Calculated properties

| Compound | Symmetry | Method | Average Bader volume of Sr [Å^3] | Average Bader volume of Np [Å^3] | Average Bader volume of S [Å^3] |
|---|---|---|---|---|---|
| SrNp2S5 | P21/c | DFT-r2SCAN | 18.4 | 18.6 | 25.4 |